Calculated properties

* amorphous InZnO_x (In/Zn = 1/2), Zn atom (bonded to 4 O; to 3 O without the defect; 3.75 Å from the defect) at interstitial H (charge -1; as H on metal; nearest metals Zn at 1.6 Å, Zn at 1.7 Å, In at 2.8 Å, Zn at 2.8 Å and Zn at 3.3 Å): r2SCAN meta-GGA (remark: not checked against measurements; a learned potential made the glass; usually not the lowest form at this charge; without the cell's charged background, about 0.2 eV higher per unit of positive charge; with the core hole its sign may differ) initial-state Zn 1s core-level shift (CLS) from the mean Zn binding energy in the defect-free film -0.28 eV, defect-induced initial-state shift in the Zn 1s binding energy of the same atom -0.72 eV
* amorphous In-Ga-Zn oxide (In:Ga:Zn = 2:1:3), O atom (bonded to 2 In and 1 Zn; to 2 In and 2 Zn without the defect; 3.10 Å from the defect) at interstitial H (charge +1; as a hydroxyl; nearest metals Zn at 2.5 Å, Zn at 2.5 Å, Zn at 2.6 Å, In at 2.7 Å and In at 3.2 Å): r2SCAN meta-GGA (remark: such values missed their lab check; a learned potential made the glass; includes a lasting rearrangement of the glass) oxygen-17 quadrupolar coupling C_Q -3.88 MHz, quadrupolar asymmetry parameter η_Q 0.89
* Fe_4 cluster on 1L-WS2, unreacted with the surface: HSE06+D3(BJ)//r²SCAN+rVV10 (remark: the same calculation in r2SCAN+rVV10 missed its lab check; the flat form isn't level) total energy difference, heaped or upright configuration minus flat-lying configuration -0.14 eV
* Cl-terminated Si(100)-(2×1) (one Cl per dimer atom), one impact of a neutral 5 eV F atom, incident along the normal, on a line that passes 1.91 Å from Si 1.2 Å below the top and 0.14 Å from Si 2.5 Å below the top, slab at 0 K, depths below the host's highest atom, negative above it: r²SCAN molecular dynamics (remark: one trajectory, not a mean) projectile depth d(t = 1.2 fs) -3.90 Å, projectile depth d(t = 9.7 fs) -3.27 Å, projectile depth d(t = 18.1 fs) -2.64 Å, projectile depth d(t = 26.6 fs) -2.01 Å, projectile depth d(t = 34.9 fs) -1.38 Å, projectile depth d(t = 42.9 fs) -0.75 Å
* amorphous In-Zn oxide (In:Zn = 1:1), Zn atom (bonded to 3 O and 1 H; to 4 O without the defect; 1.65 Å from the defect) at interstitial H (charge -1; as H on metal; nearest metals Zn at 1.6 Å, Zn at 1.7 Å, In at 3.3 Å, Zn at 3.5 Å and In at 3.6 Å): r2SCAN meta-GGA (remark: such values missed their lab check; a learned potential made the glass; usually not the lowest form at this charge) ⁶⁷Zn quadrupole coupling constant (C_Q) -17.9 MHz, quadrupolar asymmetry parameter η_Q 0.85
* cubic diamond (C), Tc_{C}, charge +1, spin 1, about Td symmetry, nucleus: Tc with 12 C at 1.84 to 2.58 Å, part of the defect and with the most spin: HSE06 hybrid DFT (remark: transition-metal guests' couplings missed their lab check; the orbital term is left out, and may be large) ⁹⁹Tc Fermi-contact hyperfine constant -193 MHz, ⁹⁹Tc dipolar hyperfine constant b (A∥ = a + 2b) 0.00 MHz
* monoclinic GaAl7N8 (Cm), Sc_{Al}, an ordered alloy, on the 2a site with 4 N neighbours at a mean 1.90 Å: r2SCAN meta-GGA Bader charge of the Sc atom in charge state 0 1.89 e
* hydroxylated hexagonal La2O3(0001), with 10.0 OH per nm², band of the O-H stretch of weakly hydrogen-bonded OH bonded to three La (one mode per cell) at the reacting site after the step O-H* + SiMe3(NMe2) → O-SiMe3* + HNMe2, 1.2 nm² cell: rev-vdW-DF2 (remark: not checked against measurements; one of several forms of this termination; the product may have lower forms) integrated IR absorption intensity per cell, polarised along the surface normal 28 km/mol
* amorphous InGaO_x (In/Ga = 3/1), O atom (neighbours Ga at 1.97 Å (which has 6 O), In at 2.10 Å (5 O), In at 2.19 Å (6 O), In at 2.29 Å (6 O)), defect-free, quenched sample 7, 1 eV broadening, energy scale calibrated to ZnO's measured peak: r²SCAN with half a core hole (remark: such values missed their lab check; a learned potential made the glass) O K-edge absorption onset at a cross section of 0.25 Mb 531.96 eV, absorption-weighted mean photon energy ⟨E⟩ at the O K edge from 528 to 548 eV 538.84 eV, energy of the 1st of 3 peaks in the oxygen K-edge X-ray absorption spectrum 534.0 eV, energy of the 2nd of 3 maxima in the oxygen K-edge X-ray absorption spectrum 539.4 eV, O K-edge absorption peak energy (3rd of 3 peaks) 547.0 eV
* theta-Al2O3, diffusion of the S_{O}-V_{O} complex, path: the lowest for long-range travel along one line, charge +2: r2SCAN meta-GGA (remark: a rival form or path lies close; not checked against measurements) activation volume for migration (positive when the barrier increases with pressure) -4.3 Å³, biaxial strain sensitivity of the activation energy for migration, (001) plane, tension positive 202 meV/%, change in migration barrier per unit tensile strain, uniaxial stress along [100] 230 meV/%
* amorphous GaZnO_x (Ga/Zn = 2/1), O atom (bonded to 2 Ga and 1 Zn; 3.17 Å from the defect) at an O vacancy (charge 0; the missing O was bonded to 2 Ga and 1 Zn; nearest metals Zn at 1.5 Å, Ga at 1.6 Å, Ga at 1.8 Å, Ga at 3.1 Å and Ga at 3.3 Å): LAK on r²SCAN geometries (remark: such values missed their lab check; a learned potential made the glass) oxygen-17 quadrupolar coupling C_Q 4.77 MHz
* near-interface H interstitial in Al2O3/Ge(001), 6.8 Å into the Ge from interface 2, the lower (001) face of Ge against Al2O3, bonded to 2 Ge at charge +1, bonded to 1 Ge at charge -1: TASK (remark: one site in one model; a metastable level in HSE06; not converged with the cell's size; the same calculation in HSE06 missed its lab check) ε(+1/0) − E_VBM, Ge 0.37 eV, ε(0/-1) − E_VBM, Ge 0.30 eV
* amorphous indium silicon oxide (In:Si = 14:1 in atomic ratio) with interstitial hydrogen, 152-atom sample no. 3: HSE06 (relaxed in HSE06) (remark: a learned potential made the glass; not checked against measurements; the RPA puts such levels lower in energy; the trap may ionise in a larger cell) E_CBM − ε(+1/-1), each charge state in its own ground-state site -0.86 eV
* 4H polytype of SiC (P6₃mc) with cadmium substituted for 2.78% of its carbon atoms (1.3×10²¹ dopants per cm³), periodic array of neutral dopants, site beside 4 Si (hexagonal), at the undoped r2SCAN lattice, site symmetry 3m, no spin-orbit coupling: HSE06 on r²SCAN geometries (remark: not checked against measurements; another form is close in energy, and other methods may prefer it) shift of the valence band maximum on doping, referenced to the host atomic cores -0.158 eV, unfolded spectral weight of the valence band maximum 83 %, atom-projected weight of Cd at the valence band edge E_V 0.4 %, exchange splitting of the valence band maximum (minority minus majority spin) 0.006 eV, shift of the conduction band minimum on doping, referenced to the host atomic cores 0.107 eV, conduction-band-edge spectral weight after doping 83 %
* cubic Y2O3 (Ia-3), Ge on Y's site next to interstitial H, in its lowest form at each charge: HSE06 hybrid DFT (remark: not checked against measurements) lowest principal elastic dipole moment at charge +2 and E_F = E_v (positive sign: defect expands the lattice) -8.2 eV, middle of the three eigenvalues of the elastic dipole P, charge state q = +2, Fermi level pinned at the VBM, P > 0 for expansion -6.8 eV, largest principal elastic dipole component, q = +2, Fermi level referenced to and set at the VBM (positive sign for lattice dilation) -2.9 eV
* amorphous Ga2O3, Ga atom (bonded to 5 O; 3.48 Å from the defect) at interstitial H (charge -1; as a hydroxyl; nearest metals Ga at 2.3 Å, Ga at 2.5 Å, Ga at 2.7 Å, Ga at 2.8 Å and Ga at 3.0 Å): LAK on r²SCAN geometries (remark: such values missed their lab check; a learned potential made the glass; metals trap two of the electrons; includes a lasting rearrangement of the glass) ⁷¹Ga quadrupole coupling constant (C_Q) -12.2 MHz
* (0001) face of bare ruthenium, ordered monolayer of the carboxylic acid C12H25NO2 (R-COOH → RCOO* + ½ H2, R = 11-aminoundecyl), 5.29 molecules per nm², 1 per cell: rev-vdW-DF2 (remark: this kind of calculation missed its lab check; such changes were mostly too negative) work function change upon coating -2.25 eV
* amorphous 2:1:1 indium-gallium-zinc oxide, In atom (bonded to 7 O; 2.88 Å from the defect) at interstitial H (charge +1; as a hydroxyl; nearest metals Zn at 2.5 Å, In at 2.5 Å, Ga at 2.7 Å, In at 2.7 Å and In at 2.9 Å): HSE06 on r²SCAN geometries (remark: such values missed their lab check, which had only other elements; a learned potential made the glass; includes a lasting rearrangement of the glass) ¹¹⁵In nuclear quadrupole coupling constant (C_Q) -176 MHz
* gaseous Rh(C5Me5)(CO), name: carbonyl(pentamethylcyclopentadienyl)rhodium: G0W0@ωB97X-D3(BJ)//ωB97X-D3(BJ) (remark: not checked against measurements; a ground state's spin is unsure) binding energy of occupied level 1, counted from the highest, with levels of like energy grouped 6.2 eV, binding energy of occupied level 2, counted from the highest, with levels of like energy grouped 7.4 eV, binding energy of occupied level 3, counted from the highest, with levels of like energy grouped 8.0 eV, binding energy of occupied level 4, counted from the highest, with levels of like energy grouped 8.8 eV, binding energy of occupied level 5, counted from the highest, with levels of like energy grouped 9.1 eV, binding energy of occupied level 6, counted from the highest, with levels of like energy grouped 9.3 eV
* amorphous 3:1:1 indium-gallium-zinc oxide, O atom (bonded to 3 In and 1 Ga; 3.33 Å from the defect) at an O vacancy (charge +2; the missing O was bonded to 4 In; nearest metals In at 2.2 Å, In at 2.4 Å, In at 2.5 Å, In at 2.8 Å and Zn at 3.3 Å): r2SCAN meta-GGA (remark: not checked against measurements; a learned potential made the glass; includes a lasting rearrangement of the glass; without the cell's charged background, about 0.2 eV higher per unit of positive charge; with the core hole its sign may differ) initial-state O 1s core-level shift (CLS) from the mean O binding energy in the defect-free film 0.08 eV, defect-induced initial-state shift in the O 1s binding energy of the same atom 0.07 eV
* atomic O adsorbed on Mo(321) precovered with 2.4 (Cp) per nm², 1.67 nm² cell: RPBE//rev-vdW-DF2 (remark: the same calculation in rev-vdW-DF2 missed its lab check on clean surfaces; the layer has a lower arrangement that the search missed) formation energy relative to H2O(g) and H2(g) -1.19 eV
* β-Si3N4, Al_{Si}–H_{i} complex, net spin 1 μB at charge -1 and 0 μB at charge -2: HISS (remark: one charge is never the lowest (negative U); it has rearranged away from the named sites; the pair isn't bound at some charges; this method missed its lab check) (-/2-) level relative to the valence band maximum 3.78 eV, (-/2-) level's depth below the conduction band minimum 2.84 eV
* zincblende BN, Si_{B}–V_{N} complex, charge +1, spin 1/2, about Cs symmetry, nucleus: B with 3 N at 1.52 to 1.55 Å, with the most spin, mean of 2 alike: HSE06 hybrid DFT (remark: in a test radical the isotropic part was over 25% off the all-electron value) isotropic ¹¹B hyperfine coupling constant 119 MHz, ¹¹B anisotropic hyperfine constant b (A∥ = a + 2b) 20.8 MHz
* alpha-quartz SiO2 (P3_221), V_{Si}–H_{i} complex, net spin 0 μB at charge -1 and 1 μB at charge -2: HISS (remark: one charge is never the lowest (negative U); this method missed its lab check) (-/2-) level relative to the valence band maximum 5.21 eV, (-/2-) level's depth below the conduction band minimum 3.76 eV
* fluorinated m-HfO2(-111) slab with F coverage of 18.3 nm⁻², one impact of a neutral 50 eV Ar atom, incident along the normal, aimed at a point 0.1 Å from the highest Hf atom, on a line that passes 0.54 Å from F 1.8 Å above the top and 0.10 Å from Hf at the top, slab at 0 K, at the moment of the greatest force on the projectile: PBEsol on r²SCAN geometries (remark: not checked against measurements; one trajectory, not a mean) potential energy change ΔE_pot from the resting slab and far-off projectile 16.00 eV
* reaction SiH3N(CH3)2* → N(CH3)2* + SiH3* on Si-terminated C54-TiSi2(111) precovered with 3.7 N(CH3)2 per nm², 1.36 nm² cell: optB88-vdW//rev-vdW-DF2 (remark: the same calculation in rev-vdW-DF2 missed its lab check on clean surfaces' barriers; an adsorbed state may be short-lived; it may split as it lands; the layer rearranges into a higher form than its reference, and a lower one may exist; the barrier may be far too high, as the top wasn't joined to the reactant; no saddle, as the path falls straight to the products) energy barrier of the proposed pathway from the adsorbed reactant 1.11 eV
* wurtzite AlN, B_{Al}–H_{i} complex, net spin 0 μB at charge +1 and 1 μB at charge 0: DD-r²SCAN (remark: one charge is never the lowest (negative U); such values missed their lab check) energy released on relaxing charge state +1 from the equilibrium geometry of charge state 0 to its own 1.37 eV, S (q = +1, from the q = 0 geometry) 16, effective phonon energy ħΩ in charge state +1, along the +1/0 configuration coordinate 83 meV, energy released on relaxing charge state 0 from the equilibrium geometry of charge state +1 to its own 0.91 eV, S (q = 0, from the q = +1 geometry) 11, effective phonon energy ħΩ in charge state 0, along the +1/0 configuration coordinate 73 meV
* amorphous InGaO_x (In/Ga = 2/1), O atom (bonded to 2 In and 1 Ga; 3.56 Å from the defect) at interstitial H (charge -1; as H on metal; nearest metals In at 1.8 Å, In at 2.0 Å, In at 3.0 Å, In at 3.4 Å and Ga at 3.5 Å): r2SCAN meta-GGA (remark: not checked against measurements; a learned potential made the glass; usually not the lowest form at this charge; includes a lasting rearrangement of the glass; without the cell's charged background, about 0.2 eV higher per unit of positive charge; with the core hole its sign may differ) initial-state O 1s core-level shift (CLS) from the mean O binding energy in the defect-free film -0.31 eV, defect-induced initial-state shift in the O 1s binding energy of the same atom -0.11 eV
* fluorine-terminated m-ZrO2(-111) with a F surface density of 18.0 nm⁻², ligand transfer F* + AlH(CH3)2 → H* + AlF(CH3)2, which hands H to a top Zr atom (originally bonded to 5 F and 3 O), 1.33 nm² cell: rev-vdW-DF2//r²SCAN+rVV10 (remark: not checked against measurements; the starting site has a lower form; the surface is metastable, as it has a lower form) adsorption energy of the reactant in the initial state, negative when bound -1.48 eV, reaction energy from the separated reactants to the adsorbed products, before desorption -1.02 eV, ΔE_r between separated reactants and separated products, surface in its lowest-lying structure found -0.20 eV
* melt-quenched amorphous InGaZnO4 (quench rate 270 K/ps), O atom (of those within 4 Å) whose 1s level changes most at an O vacancy (charge +2): HSE06 on r²SCAN geometries (remark: such values missed their lab check; a learned potential made the glass; some sites aren't minima in HSE06; some sites include a lasting rearrangement of the glass) absolute value of C_Q(¹⁷O), averaged over 34 sites 4.15 MHz, unsigned ¹⁷O QCC (C_Q), min. over 34 sites 0.97 MHz, 34-site maximum of the magnitude of C_Q = eQV_zz/h for O-17 7.35 MHz, SD (1σ) of abs(C_Q) for ¹⁷O over 34 sites 1.81 MHz
* bixbyite In2O3 (Ia-3), Ga on In's site next to a vacancy of In, on the In site with 6 O neighbours at a mean 2.19 Å and the In site with 6 O neighbours at a mean 2.19 Å, net spin 1 μB at charge -2 and 0 μB at charge -3, in a metastable form at charge -3: DD-r²SCAN (remark: one charge is never the lowest (negative U); the host also self-traps holes; such barriers missed their lab check, and real ones can be far lower) activation barrier for capture of a hole at charge -3, Marcus model 0.36 eV
* elimination of one CH₃CH(CH₂)CH₃ ligand from surface-bound Al(CH₃CH(CH₂)CH₃)2(ethylcyclopentadienyl), leaving Al(CH₃CH(CH₂)CH₃)(ethylcyclopentadienyl)* and CH₃CH(CH₂)CH₃* on the Al-terminated (101̄1) face of Ni₂Al₃: rev-vdW-DF2 (remark: this method puts whole depositions too far uphill; an adsorbate's ring lies on the surface, and has nearly left its metal) reaction energy for separately adsorbed reactants and products -0.45 eV